Calculated properties

rutile TiO2, (001) film strained 25% of the way to the lattice of MoO2, space group I212121 by LDA (remark: not checked against measurements; its symmetry isn't settled) => calculated band gap 1.87 eV